DFT results

compound  case  method  remark  result
elementary step CHNH* + * → CH* + NH* on W(110)  -  optB88-vdW//rev-vdW-DF2  not checked against measurements  surface reaction energy ΔE, each adsorbate in its own cell -1.39 eV
amorphous Si3N4 with 4.3×10¹⁴ cm⁻² NH2 and 4.3×10¹⁴ cm⁻² NH  reaction [CH3O3S]* + HfCl4 → Cl* + [CH3O3S]HfCl3 at a full inhibitor layer of methanesulfonic acid (bound by MeSO3H + NH2* → CH3SO3* + NH3; 3.4 per nm²), cell footprint 1.16 nm²  ωB97M-V//r2SCAN+rVV10  not checked against measurements; its edge-sharing tetrahedra may be unusually reactive; one patch of a glass that a learned potential made; the slab has a lower form  ΔE, separated reactants → adsorbed products -0.67 eV; ΔE_r for non-interacting reactants going to non-interacting products 0.43 eV
bare Pd(111)  etch step Cl2(g) → 2 Cl (each on 3 Pd) (Cl2 breaking its Cl-Cl bond), 1.05 nm² cell  r2SCAN+rVV10  not checked against measurements; r2SCAN+rVV10's magnetism here may be an artefact  energy of the product relative to the separated reactants -4.08 eV
the reaction Ti(CH3CH(CH3)O)4* + H* → Ti(CH3CH(CH3)O)3* + CH3CH(CH3)OH* on Si-terminated C49-TiSi2(021) (axes a < c < b)  -  optB88-vdW//rev-vdW-DF2  this method puts whole depositions too far uphill  surface reaction energy ΔE, each adsorbate in its own cell 0.83 eV
HCOOH* → COOH* + H* on Ru(0001)  -  rev-vdW-DF2  not checked against measurements  surface reaction energy ΔE, each adsorbate in its own cell -0.73 eV
elementary step *AlH3(N(CH3)3) → *AlH3 + *N(CH3)3 on the (111) surface of rhodium  -  RPBE//rev-vdW-DF2  this method puts whole depositions too far uphill  surface reaction energy ΔE, each adsorbate in its own cell 0.73 eV
the reaction CH3CH* → CH3C* + H* on Si-terminated NiSi2(111)  -  rev-vdW-DF2  not checked against measurements  surface reaction energy ΔE, each adsorbate in its own cell 0.56 eV
reaction Al(iPr-amd)(CH3)* → Al(iPr-amd)* + CH3* on Cu(111)  iPr-amd: N,N'-diisopropylacetamidinate  RPBE//rev-vdW-DF2  this method puts whole depositions too far uphill  surface reaction energy ΔE, each adsorbate in its own cell 0.42 eV
NH3* + Cl* → NH2* + HCl* step on the (0001) surface of Co  -  r2SCAN+rVV10//rev-vdW-DF2  not checked against measurements  surface reaction energy ΔE, each adsorbate in its own cell 1.91 eV
the reaction SiH3OH* → SiH2OH* + H* on Mo(110)  -  optB88-vdW//rev-vdW-DF2  not checked against measurements  surface reaction energy ΔE, each adsorbate in its own cell -0.35 eV
reaction Ti(NH2)CpCl* → Ti(NH2)(Cp)* + Cl* on N/Ti-terminated TiN(100)  -  RPBE//rev-vdW-DF2  this method puts whole depositions too far uphill  surface reaction energy ΔE, each adsorbate in its own cell 0.53 eV
surface reaction MoBr4* + SiI3* ⟶ MoBr3* + SiBrI3* on the Si-terminated tetragonal MoSi2(112) slab  -  r2SCAN+rVV10//rev-vdW-DF2  this method puts whole depositions too far uphill  surface reaction energy ΔE, each adsorbate in its own cell -0.33 eV
bare cubic TaN(100), distorted  reaction H2 → H* + H* (on the surface's metal atoms), cell footprint 1.54 nm²  r2SCAN+rVV10  not checked against measurements; a structure isn't fully relaxed; the ideal slab's distortion is peculiar to this cell  ΔE, separated reactants → adsorbed products -1.17 eV
Sc2O3 (amorphous)  reaction Sc-O + H2O → Sc-OH + H-O of one molecule with one Sc-O bond, for one 2.04 Å Sc–O linkage taken as typical, its attacked Sc having 5 bonds to O and its outgoing O bridging 4 Sc at 88°, 89° and 134° to the linkage  r2SCAN on r2SCAN+rVV10 geometries  the same calculation in r2SCAN+rVV10 missed its lab check on reaction energies; a learned potential made the glass; other bonds change too; the search is unsure in glasses with a metal; the molecule falls apart with no barrier; the attacked bond doesn't fully break  product-state energy with the free molecule plus empty glass as the zero of energy (negative = more stable) 0.86 eV
hydroxylated monoclinic ZrO2(-111), with 4.5 bridging OH per nm²  reaction C3H9OSi* + H2O → C3H10OSi + OH* at a full inhibitor layer of (dimethylamino)trimethylsilane (bound by SiMe3(NMe2) + H* → SiC3H9* + C2H7N; 3.0 per nm²), 1.33 nm² cell  rev-vdW-DF2//r2SCAN+rVV10  r2SCAN+rVV10 missed its lab check on layers' densities and losses  ΔE, separated reactants → adsorbed products -0.01 eV; ΔE_r for non-interacting reactants going to non-interacting products 0.62 eV; product desorption energy 0.63 eV
AlH2(CH3)* → AlH2* + CH3* on Al-terminated Al3Ti(110)  -  RPBE//rev-vdW-DF2  this method puts whole depositions too far uphill  surface reaction energy ΔE, each adsorbate in its own cell 0.55 eV
dried amorphous SiO2, with strained, exposed Si and 1.4 free OH per nm²  reaction PCl3 → PCl2* + Cl* (opening one of the surface's Si-O bonds), 1.45 nm² cell  r2SCAN+rVV10  not checked against measurements; one patch of a glass that a learned potential made; the slab has a lower form  ΔE, separated reactants → adsorbed products -1.72 eV
Ir(111) surface, no adsorbates or surface termination groups  reaction GaMe3 → GaMe2* + Me* (dissociative adsorption), cell cross-section 1.02 nm² parallel to the surface  RPBE//r2SCAN+rVV10  not checked against measurements  E(product) − E(separated reactants) -0.65 eV
SiBr* + H* → HBr* + Si* step on the Si-terminated (110) facet of Mo3Si  -  RPBE//rev-vdW-DF2  not checked against measurements  surface reaction energy ΔE, each adsorbate in its own cell 0.88 eV
reaction Mo(NH2)* → Mo* + NH2* on Mo/N-terminated β-Mo2N(001)  -  r2SCAN+rVV10//rev-vdW-DF2  this method puts whole depositions too far uphill  surface reaction energy ΔE, each adsorbate in its own cell 0.65 eV
the reaction Al(CH3CH(CH2)CH3)3Cl* → Al(CH3CH(CH2)CH3)2Cl* + CH3CH(CH2)CH3* on Al-terminated Al3Ta(110)  -  RPBE//rev-vdW-DF2  this method puts whole depositions too far uphill; a pose with a barely broken bond is lower  surface reaction energy ΔE, each adsorbate in its own cell -0.34 eV
F-terminated Si(110) (one F per surface Si atom)  etch step (*Si)(*SiF)SiF2 + H(g) → (*Si)SiHF2 + *SiF• (H• breaking the Si-Si chain bond; once the site has reacted with 1 F2), computational cell spanning 1.25 nm² in the surface plane  HSE06-D3(BJ)//r2SCAN+rVV10  not checked against measurements  energy change on forming the product from the separated reactants -1.26 eV
Al2O3 (amorphous)  reaction Al-O + HCl → Al-Cl + H-O of one molecule with one Al-O bond, mean of representative bonds, n = 3  rev-vdW-DF2 on r2SCAN+rVV10 geometries  the same calculation in r2SCAN+rVV10 missed its lab check on reaction energies; a learned potential made the glass; the search is unsure in glasses with a metal; many such bonds gave no path; at some sites the attacked bond doesn't fully break  product-state energy with the free molecule plus empty glass as the zero of energy (negative = more stable) 2.88 eV
dissociation of SiCl2I2* into SiClI2* and Cl* on the Si-terminated TiSi(210) surface (lattice parameters b < c < a)  -  RPBE//rev-vdW-DF2  not checked against measurements; an adsorbate has partly split  surface reaction energy ΔE, each adsorbate in its own cell -0.93 eV
dissociation of surface-bound cyclo[CH(SiI2)CHCHCHCH] into cyclo[CH(SiI)CHCHCHCH]* and I* on NbSi2(10-12) terminated by Si  -  optB88-vdW//rev-vdW-DF2  not checked against measurements; a bond is so stretched that an adsorbate may be little more than its pieces  surface reaction energy ΔE, each adsorbate in its own cell -0.27 eV
amorphous WO3 with 4.1 OH per nm² (a model of tungsten's native oxide)  reaction O-H* + Ru(tmm)(CO)3 → O-Ru(CO)3(tmm·H)* (Ru(tmm)(CO)3 = tricarbonyl(trimethylenemethane)ruthenium), 1.46 nm² cell  r2SCAN+rVV10  not checked against measurements; one patch of a glass that a learned potential made  ΔE, separated reactants → adsorbed products -1.11 eV
reaction of adsorbed RuCl with adsorbed H to give adsorbed Ru and adsorbed HCl on the Al-terminated (100) surface of RuAl  -  optB88-vdW//rev-vdW-DF2  this method puts whole depositions too far uphill  surface reaction energy ΔE, each adsorbate in its own cell 1.98 eV
the reaction Ir(C2H5)(CO)3* → Ir(CO)3* + C2H5* on Al/Ir-terminated IrAl(110)  -  r2SCAN+rVV10//rev-vdW-DF2  this method puts whole depositions too far uphill  surface reaction energy ΔE, each adsorbate in its own cell -0.05 eV
amorphous TiO2 surface bearing 4.1 OH groups per nm²  reaction [C4H9S]* + MoO2Cl2 → Cl* + [C4H9S]MoO2Cl at a full inhibitor layer of butanethiol (bound by BuSH + OH* → C4H9S* + H2O; 2.7 per nm²), less one molecule per cell,, cell footprint 1.46 nm²  r2SCAN+rVV10  not checked against measurements; one patch of a glass that a learned potential made  ΔE_r for non-interacting reactants going to non-interacting products -0.06 eV
bimolecular surface step Rh(CO)2(ad) + Al(CH3CH(CH2)CH3)3Cl(ad) → Rh(CH3CH(CH2)CH3)(CO)2(ad) + Al(CH3CH(CH2)CH3)2Cl(ad) on the Al/Rh-terminated (110) facet of RhAl  -  r2SCAN+rVV10//rev-vdW-DF2  this method puts whole depositions too far uphill; an adsorbate has partly split  surface reaction energy ΔE, each adsorbate in its own cell -0.76 eV
reaction Ni(EtCp)* → Ni* + (EtCp)* on Ni(111)  -  optB88-vdW//rev-vdW-DF2  this method puts whole depositions too far uphill  surface reaction energy ΔE, each adsorbate in its own cell 0.36 eV
O atom transfer from adsorbed CO2 to the Si-terminated CoSi2(111) surface, leaving CO*  -  r2SCAN+rVV10//rev-vdW-DF2  not checked against measurements  surface reaction energy ΔE, each adsorbate in its own cell -0.22 eV